Calculated properties

- α-cristobalite SiO2(101) slab bearing 4.9 single silanols (≡Si-OH) per square nanometer of surface, band of the O-H stretch of weakly hydrogen-bonded OH bonded to Si (the lower in wavenumber of 2 such; one mode per cell) at the reacting site before the step O-H* + Ir(EtCp)(cod) → O-Ir(cod)* + EtCpH (cod = 1,5-cyclooctadiene), lateral cell size 1.6 nm²: PBEsol mean length of the bonds involved in the stretch 0.984 Å
- β-Si3N4(0001) surface terminated with 6.0 NH2 and 6.0 NH per nm², band of the antisymmetric N-H stretch of weakly hydrogen-bonded NH2 bonded to Si (the higher in wavenumber of 2 such; one mode per cell) at the reacting site after the step N-H* + HfI4 → N-HfI3* + HI, lateral cell size 1.5 nm²: PBEsol (remark: the product may have lower forms) mean length of the bonds involved in the stretch 1.020 Å